| formula | space group | case | theory | result | observed |
|---|---|---|---|---|---|
| PtIn₆Ga₂O₈ | Fm3̄m, No. 225 | - | r2SCAN | bulk modulus 144 GPa | - |
| HgTl₅Te₂ | I4/mcm, No. 140 | temperature: 300 | Boltzmann equation in r2SCAN | mean width of the phonons, as a share of their frequency, at 300 K by the Boltzmann equation in r2SCAN 37.77 % | - |
| DyNi₄Si | Cmmm, No. 65 | (131) surface plane, non-spin-polarized | r2SCAN | work function 4.19 eV | - |
| ScAl2Ge2 | P-3m1 | - | r2SCAN | volume 19.2 Å³ per atom | - |
| Ca₅CuSi₃ | P6₃/mcm, No. 193 | (0001) surface plane | r2SCAN | work function 2.72 eV | - |
| Ti5NbC5 | C2/m | - | r2SCAN+rVV10 | shear modulus 169 GPa; Young's modulus 411 GPa | - |
| tin disulfide | P4₂/nmc, No. 137 | - | r2SCAN+rVV10 | calculated band gap 1.35 eV | SnS2 (P-3m1): band gap = 2.17 eV |
| MnCoGe | P6₃mc, No. 186 | temperature: 600 | Boltzmann equation in PET-OMat, on a structure that the potential relaxed and DFT didn't | mean width of the phonons, as a share of their frequency, at 600 K by the Boltzmann equation in a learned potential 5.99 %; share of the lattice thermal conductivity that is tunnelling between modes at 600 K by the Boltzmann equation in a learned potential 10.05 %; share of the heat-carrying phonons' scattering that is by four-phonon collisions at 600 K by the Boltzmann equation in a learned potential 18.9 %; free path beyond which half of the heat is carried at 600 K by the Boltzmann equation in a learned potential 4.8 nm | - |
| Sc₃SbTe₂ | Immm, No. 71 | (105) surface plane | r2SCAN+rVV10 | surface energy 0.70 J/m² | - |
| cherepanovite (rhodium monoarsenide) | - | (210) surface plane | PBEsol | work function 4.96 eV | - |
| Zr5N2 | C2/c | (110) surface | r2SCAN | work function 3.43 eV | - |
| NbSn | P2₁3, No. 198 | (110) surface plane | r2SCAN | surface energy 1.38 J/m² | - |
| ZrMo₇ | P4/mmm, No. 123 | - | r2SCAN | volume 16.2 Å³ per atom | - |
| Cd2GeSe4 | I-4 | - | r2SCAN+rVV10 | density 5.51 g/cm³; energy above competing phases -4 meV/atom; cohesive energy 3.06 eV/atom | - |
| potassium hexachloroniobate(V) | C2/c, No. 15 | - | HSE06, with r2SCAN's spin-orbit correction | calculated band gap in the photodiode 3.22 eV | - |
| Ca₂NiSi | R3m, No. 160 | - | r2SCAN | magnetic moment 0.00 μB per atom | - |